r²SCAN gives an O vacancy with added NH near the interface of amorphous HfO$_{2}$ on amorphous InGa$_{3}$Zn$_{2}$O$_{8}$ (within non-crystalline InGa$_{3}$Zn$_{2}$O$_{8}$, 0.7 Å from interface no. 1) (remark: one site in one model; a nearby site is lower; a lower state of another sort isn't counted; a lower structure may be missing; the passivant doesn't stay bonded at the defect; the defect moves or rebonds away from this site; includes a wider rearrangement of the stack; not checked against measurements) a passivation reaction energy (exothermic negative), chemical potentials from N$_{2}$ and H$_{2}$ molecules, Fermi level at midgap of amorphous InGa$_{3}$Zn$_{2}$O$_{8}$ of -1.33 eV and a passivation energy by reaction with NH$_{3}$ and release of H$_{2}$, negative if exothermic, Fermi level at midgap of amorphous InGa$_{3}$Zn$_{2}$O$_{8}$ of -0.34 eV.

HISS gives Fe on Al's site in rhombohedral LaAlO3 in R-3c (net spin 4 μB at charge +1 and 5 μB at charge 0) (remark: the carrier changes its orbital on the way; such barriers missed their lab check, and real ones can be far lower) a height of the crossing point above the initial-state minimum in the configuration coordinate diagram, electron capture at q = +1 of 1.74 eV and a Marcus activation energy for hole capture by the defect in charge state 0 of 0.01 eV.

r2SCAN+rVV10 predicts that the band of the antisymmetric deformation of CH3 bonded to Ru and Si (the lower in wavenumber of 2 such; 2 modes per cell) at the reacting site after the step SiHMe3 → SiMe3* + H* on bare Ru(0001) surface (cell covering 1.0 square nanometres) (remark: such values missed their lab check in r2SCAN+rVV10; the product may have lower forms) has an intensity-weighted ⟨ν̃_harm⟩ of 1335 1/cm and a harmonic wavenumber after deuteration (H → D) of 955 1/cm.

G0W0@ωB97X-D3(BJ)//ωB97X-D3(BJ) gives gaseous HOCO (name: hydroxyformyl radical) (remark: not checked against measurements) an E$_{B}$ of occupied level 1 (numbered from the HOMO, degenerate levels grouped) of 10.2 eV, an E$_{B}$ of occupied level 2 (numbered from the HOMO, degenerate levels grouped) of 13.5 eV, an E$_{B}$ of occupied level 3 (numbered from the HOMO, degenerate levels grouped) of 14.5 eV, an E$_{B}$ of occupied level 4 (numbered from the HOMO, degenerate levels grouped) of 16.7 eV, an E$_{B}$ of occupied level 5 (numbered from the HOMO, degenerate levels grouped) of 16.7 eV and an E$_{B}$ of occupied level 6 (numbered from the HOMO, degenerate levels grouped) of 17.4 eV.

r2SCAN-D4//rev-vdW-DF2 gives solid Mn(C2H12B2N)2 (C2H12B2N has SMILES [BH3-][N+]([BH3-])(C)C) (molecular crystal, space group I-42d, 4 formula units per primitive cell) (remark: the same calculation in rev-vdW-DF2 missed its lab check on differences between like compounds; melting and decomposition are ignored; this method overstates metal-organics' vapor pressures, on average over tenfold) a log10 of the vapor pressure in Pa at 25 °C of 0.7, a log10 of the vapor pressure in Pa at 50 °C of 1.8, a log10 of the vapor pressure in Pa at 100 °C of 3.6, a log10 of the vapor pressure in Pa at 150 °C of 5.0 and a temperature at which the vapour pressure of the solid reaches 1 Torr of 331 K.

r²SCAN predicts that the complex formed by a substitutional Ge impurity at the Zr site and a substitutional Si impurity at the Zr site (Ge$_{Zr}$–Si$_{Zr}$) in m-ZrO$_{2}$ (energetically preferred configuration in each charge state) (remark: not checked against measurements) has a lowest of the three principal elastic dipole components, charge -2, Fermi level pinned to the VBM (positive = lattice dilation) of 6.3 eV, an elastic dipole P$_{mid}$ (intermediate eigenvalue, positive for outward expansion of the crystal), charge -2, E$_{F}$ = VBM of 18.3 eV and a largest principal elastic dipole component, q = -2, Fermi level referenced to and set at the VBM (positive sign for lattice dilation) of 23.4 eV.

binary-encounter-Bethe (BEB) theory on G0W0 levels//ωB97X-D3(BJ) gives gaseous Hf(NMe2)(OH)2 (name: (dimethylamido)dihydroxohafnium) (remark: not checked against measurements) a σ$_{ion}$ (total, electron impact, 8 eV) of 0.530 Å², a σ$_{ion}$ (total, electron impact, 10 eV) of 1.29 Å², a σ$_{ion}$ (total, electron impact, 12 eV) of 2.12 Å², a σ$_{ion}$ (total, electron impact, 15 eV) of 4.18 Å², a σ$_{ion}$ (total, electron impact, 20 eV) of 8.02 Å² and a σ$_{ion}$ (total, electron impact, 30 eV) of 13.2 Å².

transition-state theory with Eckart tunneling on ωB97M-V//ωB97X-D3(BJ) predicts that the gas-phase oxygen transfer Ir(Me-amd)(CO) + N2O → IrO(Me-amd)(CO) + N2 (Me-amd: N,N'-dimethylacetamidinate) (remark: this method missed its lab check on rates; needs a change of spin, so may be far slower; strong spin-orbit coupling is left out; a far lower saddle may exist) has a log10 of the HPL rate coefficient (cm³ molecule⁻¹ s⁻¹) on the singlet PES at 100 °C of -15.0, a log10 of the HPL rate coefficient (cm³ molecule⁻¹ s⁻¹) on the singlet PES at 200 °C of -14.9, a log10 of the HPL rate coefficient (cm³ molecule⁻¹ s⁻¹) on the singlet PES at 300 °C of -14.8 and a log10 of the HPL rate coefficient (cm³ molecule⁻¹ s⁻¹) on the singlet PES at 400 °C of -14.7.

RPBE//rev-vdW-DF2 predicts that the reaction 7 AlH3(N(CH3)3)(g) + 4 Ti(CH3)Cl3(g) → Al3Ti(s) + 3 TiCl4(g) + 4 AlH2(CH3)(g) + 7 N(CH3)3(g) + 13/2 H2(g) (remark: this method missed its lab check, putting depositions too far uphill) has an electronic reaction energy ΔE$_{r}$ of 0.48 eV, a Gibbs free energy change at 200 °C for gaseous reactants and products each at 1 bar of -5.88 eV, a Gibbs free energy change at 300 °C for gaseous reactants and products each at 1 bar of -7.09 eV and a Gibbs free energy change at 400 °C for gaseous reactants and products each at 1 bar of -8.30 eV.

HSE06-D3//r2SCAN+rVV10 predicts that BCl3 adsorbed on bare rutile GeO2(110) (coverage 0.93 per nm², intact) (remark: not checked against measurements; depends on the slab's thickness; at best metastable, as a reacted form is lower in r2SCAN+rVV10) has an adsorption energy (negative if bound) of -0.75 eV.

r2SCAN+rVV10 gives the reaction Si-O + NH3 → Si-NH2 + H-O of one molecule with one Si-O bond in a-Y$_{2}$Si$_{2}$O$_{7}$ (a single Si–O bond of 1.61 Å picked for a low-lying TS, where the attacked Si has 4 O neighbours and the leaving O has 1 Si and 2 Y, inclined at 120° and 130° to the bond, in the reacted structure) (remark: a learned potential made the glass; other bonds change too; the attacked bond doesn't fully break) an interatomic distance from the attacked Si center to the leaving-group O of 1.76 angstrom, a Si–N_mol distance at the attacked Si of 1.88 angstrom, a distance between the attacking molecule's nitrogen and the transferring hydrogen of 3.42 angstrom and a leaving O–transferred H separation of 0.97 angstrom.

HSE predicts that Pb_Mo in free-standing monolayer 2H-MoS$_{2}$ (remark: a charge is only barely stable) has a favoured charge state q for E$_{F}$ in the middle of the gap of 0.00 e, a most positive thermodynamically stable charge of 1 e and a q$_{min}$ (stable charge states) of -2 e.

HSE gives the complex formed by a substitutional C impurity at the O site and a substitutional C impurity at the O site (C$_{O}$–C$_{O}$) in HfZrO$_{4}$ in Pc, No. 7 (polar orthorhombic phase, Hf and Zr in alternate (001) planes, charge -1, spin 1/2, on the O site with 2 Hf and 2 Zr at a mean 2.19 Å and the O site with 2 Hf and 2 Zr at a mean 2.19 Å, about C1 symmetry, nucleus: Zr with 6 O at 2.04 to 2.76 Å and 2 C at 2.17 to 2.21 Å, 2.21 Å from the atom with the most spin) (remark: hardly checked against measurements for such a metal; this charge is never the stable one; the isotropic part is numerically unsure by about 3 MHz; the isotropic part lacks core polarization) a ⁹¹Zr isotropic hyperfine coupling constant of 10.1 MHz.

r2SCAN on HSE06 geometries gives a substitutional Ni impurity at the Al site (Ni$_{Al}$) in α-Al$_{2}$O$_{3}$ in R-3c, No. 167 (charge -2, spin 1/2, about C1 symmetry, nucleus: Ni with 4 O at 1.97 to 2.24 Å, part of the defect and with the most spin) (remark: not checked against measurements) a ⁶¹Ni quadrupole coupling constant of 99.2 MHz.

LAK on r2SCAN geometries predicts that an O atom (bonded to 1 In, 1 Ga and 1 Zn; 2.74 Å from the defect) at an O vacancy holding two H (charge 0; as two H on metals; the missing O was bonded to 1 Ga and 2 Zn; nearest metals Ga at 1.9 Å, Zn at 1.9 Å, Zn at 2.1 Å, Zn at 3.1 Å and Ga at 3.3 Å) in amorphous indium gallium zinc oxide with an atomic ratio of In:Ga:Zn = 1:1:2 (remark: such values missed their lab check; a learned potential made the glass) has an oxygen-17 quadrupolar coupling C_Q of 5.40 MHz.

r2SCAN with HSE06 band edges gives a substitutional Rh impurity at the Mg site (Rh$_{Mg}$) in rutile MgF$_{2}$ in P4$_{2}$/mnm, No. 136 (at the chemical-potential limit giving the lowest formation energy, Δμ(Rh) = 0 eV, Δμ(Mg) = -6.68 eV (elemental references)) (remark: not checked against measurements) a formation energy at the VBM for charge state +1 of -3.57 eV, a formation energy at the VBM for charge state 0 of 1.12 eV, a formation energy at the VBM for charge state -1 of 7.78 eV, a formation energy at the VBM for charge state -2 of 17.87 eV and a defect formation energy at mid-gap of 1.12 eV.